Task: estimate the r2SCAN meta-GGA result for HfTi₂Zn [#123].
Answer: ⟨V_Bader⟩(Hf) 19.6 Å³, ⟨V_Bader⟩(Ti) 14.4 Å³ and ⟨V_Bader⟩(Zn) 21.5 Å³

Task: estimate the r2SCAN meta-GGA result for Sc₅HfGa₆ [#71].
Answer: formation enthalpy -0.57 eV per atom

Q: What does r2SCAN+U give for Cs₂MnP₄O₁₂ [#14]?
A: The mean Bader charge on cesium atoms is 0.92 e, the mean Bader charge on manganese atoms is 1.65 e, the mean Bader charge on phosphorus atoms is 3.87 e and the mean Bader charge on oxygen atoms is -1.58 e.

Task: estimate the r2SCAN meta-GGA result for SrAg₂BS₄ [#121] (remark: metallic, and in good metals electrons carry most of the heat).
Answer: K/G 2.53, speed of longitudinal sound waves 4.57 km/s, transverse wave speed c_T 2.32 km/s, mean sound velocity v_m 2.60 km/s, Debye temperature T_D 288 K and κ_ph,min 0.71 W m-1 K-1